Calculated properties

When a (100)-oriented surface of orthorhombic NiGe (Pnma) (8.0 Å thin film) is calculated with LDA, the surface energy is 2.33 J/m2.

We ran AM05 on S_C in tetragonal LaC2 (I4/mmm) (substituted fraction x = 1/16) (remark: doubtful: it includes the strain energy of another functional's geometry) and found that its substitutional energy is -1.01 eV.

We ran RPBE+D3 on NaCl-type LiBr and found that its one-third of the trace of the high-frequency dielectric tensor is 3.365, its n∞ (orientational average) is 1.835 and its birefringence n∥ − n⊥ relative to the optic axis is 0.000. In experiments on it, the electronic permittivity is 3.2 (square of refractive index) and the refractive index is 1.784 (NaCl type, at 589 nm, 291 K).

We ran GGA-PBEsol on Cd substituting for In in InAl2P3 (I-4m2) (1 in 5) (remark: doubtful: the moment doesn't fit the electron count, so bands are partly filled on this k-mesh) and found that its total magnetization of the cell is 0.607 μB and its max. atomic spin moment ms is 0.029 μB.

When LiGaSSe (Pmn2_1) is calculated with GGA-PBEsol, the unit-cell edge length a is 3.873 Å, the cell length b is 8.293 Å and the c lattice constant is 5.406 Å.

We ran GGA-PBEsol on a (110)-oriented slab of InN (slab thickness of about 8 Å) and found that its electronic density of states near the Fermi level (within about 0.2 eV) is 0.234 states/eV per atom.

When a (10-10)-oriented surface of wurtzite HgTe (P6_3mc) (16.0 Å thin film) is calculated with r²SCAN, the EA is 4.57 eV. In the lab, HgTe (F-43m) shows an electron affinity of 5.5 eV.

We ran GGA-PBEsol on a (10-10)-oriented surface of BaCa2F6 (P-3m1) (10.5 Å thin film) and found that its surface energy is 0.52 J/m2.

When Ni3GeSi2 (Pmmn) is calculated with GGA-PBE, the formation energy per atom is -0.34 eV/atom.

When a two-dimensional (2D) nanosheet of ZrTiSeO5 is calculated with LDA (remark: doubtful), the EA is 6.22 eV.

We ran GGA-PBEsol on Pt substituting for Co (12-fold site) in EuCo9Si2 (I41/amd) (1 in 18) and found that its total magnetization of the cell is 30.18 μB and its max. atomic spin moment ms is 6.395 μB.

When a (110)-oriented surface of L10 NiPt (9.5 Å thin film) is calculated with GGA-PBEsol, the work function Φ is 5.42 eV.

When InCu3O2 (R-3m) is calculated with MACE-MPA-0 (machine-learned potential), the elastic constant C11 is 59.34 GPa, the elastic constant C12 is 50.03 GPa, the elastic constant C13 is 29.63 GPa, the elastic constant C33 is 43.09 GPa and the elastic constant C44 is -4.95 GPa.

When Ge_N (site 1 of 4) in YGa3N4 (P3m1) (25% Ge doping) is calculated with GGA-PBE (remark: doubtful), the total magnetization of the cell is 0.000 μB and the max. atomic spin moment ms is 0.000 μB.

When N_O (site 5 of 8) in HfTi3O8 (Pm) (substituted fraction x = 1/16) is calculated with GGA-PBE, the total magnetization of the cell is 1 μB and the max. atomic spin moment ms is 0.785 μB.

We ran HSE06@PBE on a (110)-oriented surface of ZrSiO4 (I4_1/amd) (9.3 Å thin film) and found that its EA is 2.60 eV.